Compound & Case & Method & Remark & Result \\
\hline
decomposition of adsorbed HCOOH to adsorbed HCO and adsorbed OH on Rh(111) with 9.9 preadsorbed F atoms per nm² & cell cross-section 1.01 nm^2 & harmonic transition-state theory on RPBE//rev-vdW-DF2 & the layer rearranges into a higher form than its reference, and a lower one may exist & base-10 logarithm of the forward reaction rate constant in s⁻¹ at 200 °C -11.6; base-10 logarithm of the forward reaction rate constant in s⁻¹ at 300 °C -7.3; base-10 logarithm of the forward reaction rate constant in s⁻¹ at 400 °C -4.2; log10(k_rev/s⁻¹) at 300 °C, per site at unit coverages 6.8; common logarithm of the reaction probability per surface collision from the gas phase at 300 °C, layer blocking not included -20.0 \\
the reaction HCOOH* → COOH* + H* on Ru(0001) precovered with 1.9 (Cp) per nm² & 1.59 nm² cell & harmonic transition-state theory on rev-vdW-DF2 & this method missed its lab check on clean surfaces' barriers & base-10 logarithm of the forward reaction rate constant in s⁻¹ at 200 °C 11.6; base-10 logarithm of the forward reaction rate constant in s⁻¹ at 300 °C 11.7; base-10 logarithm of the forward reaction rate constant in s⁻¹ at 400 °C 11.8; log10(k_rev/s⁻¹) at 300 °C, per site at unit coverages 3.4 \\
the reaction Ta(NH2)(Cp)* → Ta(NH2)* + (Cp)* on N-terminated ε-TaN(10-11) & - & harmonic transition-state theory on rev-vdW-DF2 & this method missed its lab check on barriers; the saddle has no imaginary mode on a rigid slab; the surface itself rearranges & base-10 logarithm of the forward reaction rate constant in s⁻¹ at 200 °C -12.4; base-10 logarithm of the forward reaction rate constant in s⁻¹ at 300 °C -7.9; base-10 logarithm of the forward reaction rate constant in s⁻¹ at 400 °C -4.8; log10(k_rev/s⁻¹) at 300 °C, per site at unit coverages -1.2 \\
the reaction HBr* → Br* + H* on Mo/Si-terminated tetragonal MoSi2(110) & - & harmonic transition-state theory on r2SCAN+rVV10//rev-vdW-DF2 & the same calculation in rev-vdW-DF2 missed its lab check on barriers; the saddle is mainly another motion than the bond's breaking & base-10 logarithm of the forward reaction rate constant in s⁻¹ at 200 °C 12.6; base-10 logarithm of the forward reaction rate constant in s⁻¹ at 300 °C 12.7; base-10 logarithm of the forward reaction rate constant in s⁻¹ at 400 °C 12.7; log10(k_rev/s⁻¹) at 300 °C, per site at unit coverages 1.5; log10 of the reactive uptake coefficient per gas-surface collision at T = 300 °C 0.0 \\
reaction SiH3N(CH3)2* → N(CH3)2* + SiH3* on Co/Si-terminated CoSi(100) precovered with 3.2 Me-amd per nm² & 1.56 nm² cell, Me-amd: N,N'-dimethylacetamidinate & harmonic transition-state theory on rev-vdW-DF2 & this method missed its lab check on clean surfaces' barriers; it may split as it lands; the layer has a lower arrangement that the search missed; only an estimate, as no saddle converged; may be too fast, as any rise to the separated fragments isn't counted & base-10 logarithm of the forward reaction rate constant in s⁻¹ at 200 °C -5.2; base-10 logarithm of the forward reaction rate constant in s⁻¹ at 300 °C -1.9; base-10 logarithm of the forward reaction rate constant in s⁻¹ at 400 °C 0.4 \\
the reaction cyclo[CH2CH2CH2CHCH]* → cyclo[CH2CH2CHCHCH]* + H* on Ir(100) & - & harmonic transition-state theory on r2SCAN+rVV10//rev-vdW-DF2 & the same calculation in rev-vdW-DF2 missed its lab check on barriers & base-10 logarithm of the forward reaction rate constant in s⁻¹ at 200 °C 10.1; base-10 logarithm of the forward reaction rate constant in s⁻¹ at 300 °C 10.6; base-10 logarithm of the forward reaction rate constant in s⁻¹ at 400 °C 11.0; log10(k_rev/s⁻¹) at 300 °C, per site at unit coverages 4.8; log10 of the reactive uptake coefficient per gas-surface collision at T = 300 °C 0.0 \\
surface reaction SiHBr3_ads → SiHBr2_ads + Br_ads on C54-type TiSi2(131) terminated by both Si and Ti atoms (axis convention a < b < c) & - & harmonic transition-state theory on optB88-vdW//rev-vdW-DF2 & the same calculation in rev-vdW-DF2 missed its lab check on barriers; it probably has a faster way to split; further bonds break past the saddle & base-10 logarithm of the forward reaction rate constant in s⁻¹ at 200 °C 12.9; base-10 logarithm of the forward reaction rate constant in s⁻¹ at 300 °C 12.9; base-10 logarithm of the forward reaction rate constant in s⁻¹ at 400 °C 12.9; log10(k_rev/s⁻¹) at 300 °C, per site at unit coverages -7.6; log10 of the reactive uptake coefficient per gas-surface collision at T = 300 °C 0.0 \\
reaction Al(CH3CH(CH2)CH3)2(dmap)* → Al(CH3CH(CH2)CH3)(dmap)* + CH3CH(CH2)CH3* on Al-terminated Ni2Al3(10-11) & dmap: 1-dimethylamino-2-propoxide & harmonic transition-state theory on RPBE//rev-vdW-DF2 & - & base-10 logarithm of the forward reaction rate constant in s⁻¹ at 200 °C 6.9; base-10 logarithm of the forward reaction rate constant in s⁻¹ at 300 °C 7.9; base-10 logarithm of the forward reaction rate constant in s⁻¹ at 400 °C 8.6; log10(k_rev/s⁻¹) at 300 °C, per site at unit coverages -1.5; log10 of the reactive uptake coefficient per gas-surface collision at T = 300 °C -11.2 \\
surface reaction Mo(C6H6)2(ads) → Mo(C6H6)(ads) + C6H6(ads) on NH-covered Mo(110) (9.1 NH per nm²) & cell cross-section 1.75 nm^2 & harmonic transition-state theory on RPBE//rev-vdW-DF2 & the layer rearranges into a higher form than its reference, and a lower one may exist; the layer has a lower arrangement that the search missed; the barrier may be too high, as the path starts above the reactants' lowest state; the saddle has no imaginary mode on a rigid slab; DFT didn't follow the whole path; may be too fast, as any rise to the separated fragments isn't counted; the reactant is unbound in this method, so this means little & base-10 logarithm of the forward reaction rate constant in s⁻¹ at 200 °C -1.4; base-10 logarithm of the forward reaction rate constant in s⁻¹ at 300 °C 1.0; base-10 logarithm of the forward reaction rate constant in s⁻¹ at 400 °C 2.6 \\
the reaction Hf(N(CH3)2)3(NH2)(Cp)* → Hf(N(CH3)2)3Cp(NH)* + H* on Hf/N-terminated HfN(100) & - & harmonic transition-state theory on RPBE//rev-vdW-DF2 & only an estimate, as no saddle converged & base-10 logarithm of the forward reaction rate constant in s⁻¹ at 200 °C 2.1; base-10 logarithm of the forward reaction rate constant in s⁻¹ at 300 °C 4.0; base-10 logarithm of the forward reaction rate constant in s⁻¹ at 400 °C 5.3; log10(k_rev/s⁻¹) at 300 °C, per site at unit coverages -6.2 \\
Al(CH3)2Cl* → Al(CH3)Cl* + CH3* on the (110) face of NiAl, Al/Ni-terminated, with 3.2 PF3 nm⁻² preadsorbed & cell cross-section 0.94 nm^2 & harmonic transition-state theory on RPBE//rev-vdW-DF2 & it may split as it lands; may be too fast, as any rise to the separated fragments isn't counted; the reactant is unbound in this method, so this means little & base-10 logarithm of the forward reaction rate constant in s⁻¹ at 200 °C 6.9; base-10 logarithm of the forward reaction rate constant in s⁻¹ at 300 °C 7.8; base-10 logarithm of the forward reaction rate constant in s⁻¹ at 400 °C 8.5 \\
reaction RuCp2* + H* → Ru(Cp)* + CpH* on Al/Ru-terminated RuAl(110) & - & harmonic transition-state theory on r2SCAN+rVV10//rev-vdW-DF2 & the same calculation in rev-vdW-DF2 missed its lab check on barriers; the path may rise further; a lower path, on which other bonds change too, may exist; only an estimate, as no saddle converged; the slab's lower magnetic state isn't used & log10 of the forward rate coefficient in s⁻¹ per surface site at 200 °C, for unit coverages of the reactants 1.4; log10 of the forward rate coefficient in s⁻¹ per surface site at 300 °C, for unit coverages of the reactants 3.3; log10 of the forward rate coefficient in s⁻¹ per surface site at 400 °C, for unit coverages of the reactants 4.6; log10(k_rev/s⁻¹) at 300 °C, per site at unit coverages -9.2 \\